Calculated properties

| Compound | Space group | Case | Functional | Remark | a_iso(²⁷Al) [MHz] | ²⁷Al anisotropic hyperfine constant b (A∥ = a + 2b) [MHz] |
|---|---|---|---|---|---|---|
| wurtzite AlN | P63mc | Ca on Al's site next to Mg on Al's site, charge -1, spin 1/2, about Cs symmetry, nucleus: Al with 4 N at 1.89 Å, 4.15 Å from the atom with the most spin, mean of 2 alike | DFT-HSE06 | the isotropic part lacks core polarization | 0.51 | 0.25 |
| sapphire (Al₂O₃) | - | Zn_Al–F_O pair, charge +1, spin 1/2, about C1 symmetry, nucleus: Al with 6 O at 1.85 to 1.95 Å, 1.95 Å from the atom with the most spin | PBEsol on HSE06 geometries | the isotropic part lacks core polarization | -11.2 | 0.56 |